First-principles data

Formula, Symmetry, System, Method, Surface energy γ [J m-2]
Al4SnSb2Te, I-42m, (110) surface, r²SCAN+rVV10, 0.72